Calculated properties

Calculations on rhombohedral EuOF with r2SCAN yield a total magnetic moment per atom of 2.00 Bohr magnetons per atom.